At the MACE-MPA-0 (machine-learned potential) level, Au5CuSn6 (P-3m1) shows a formation energy of -0.16 eV/atom.